First-principles data

Formula  Space group  System  Functional  Remark  Result
a regular Al-O bond near the interface of Al2O3 on GaN(0001)  -  1.1 Å into the amorphous Al2O3 from interface 2, the N face, (000-1), of GaN against Al2O3, total charge 0, reaction: among the atoms of Al-O + HF, a step that breaks Al-O and O-H and forms Al-O and O-H  r2SCAN  one path at one site in one model; a more direct path may be much lower; more than one step, with one saddle converged; only H's modes are counted; not checked against measurements  zero-point vibrational energy (ZPVE) correction to the forward barrier height, with H -0.079 eV; change in forward barrier height due to zero-point energy, deuterated -0.056 eV; zero-point contribution to the barrier of the back reaction with hydrogen -0.065 eV; zero-point energy correction to the reverse barrier for deuterium -0.046 eV; ZPE correction to ΔE_rxn with ordinary hydrogen (protium) -0.015 eV; reaction ZPE change, products minus reactants, with D -0.010 eV
TiAl  P4/mmm  L10 structure, in compression along [110], other stresses relaxed  r2SCAN  -  strain perpendicular to both the compression axis and [001] at 12% axial shortening 1.1 %
α-Al2O3  R-3c  C on Al's site next to Ca on Al's site, in its lowest form at each charge  HSE06  the supercell may bias an open shell's anisotropy; not checked against measurements  formation energy change ΔE_form at the VBM for defect charge -1 and a -1.5% hydrostatic change in cell volume 350 meV; formation energy change ΔE_form at the VBM for defect charge -1 and a +1.5% hydrostatic change in cell volume -357 meV; change in defect formation energy at +2% biaxial strain in the (001) plane for charge state -1, with the Fermi level at the VBM -1145 meV; formation energy at -1% strain under [100] uniaxial stress relative to the unstrained crystal, charge state -1, energetically most favourable orientation, Fermi level at the valence band maximum 109 meV; formation energy at +1% strain under [100] uniaxial stress relative to the unstrained crystal, charge state -1, energetically most favourable orientation, Fermi level at the valence band maximum -289 meV
reaction Ru(EtCp)(dmpd)* + O* → Ru(CH3C(CH)CHC(CH2)CH3)(EtCp)* + OH* on Ru(10-15) precovered with 5.9 O per nm²  -  1.69 nm² cell, dmpd: 2,4-dimethylpentadienyl  harmonic transition-state theory on rev-vdW-DF2  this method missed its lab check on clean surfaces' barriers; the layer rearranges into a higher form than its reference, and a lower one may exist; the barrier may be far too high, as the path may not begin at the reactant's lowest pose; the search may have missed a lower arrangement of the layer; may be too fast, as any rise to the separated fragments isn't counted  log10 of the forward rate constant in s⁻¹ at 200 °C, per site at unit coverages -7.3; log10 of the forward rate constant in s⁻¹ at 300 °C, per site at unit coverages -3.7; log10 of the forward rate constant in s⁻¹ at 400 °C, per site at unit coverages -1.3